First-principles data

We ran r2SCAN+D3(BJ) on GaVO4 (Cmcm) and found that its volume is 11.3 Å³/atom.
When LiNbOsSi (F4̄3m) is calculated with MACE-MPA-0+D3(BJ) (machine-learned potential), the volume is 13.5 Å³/atom.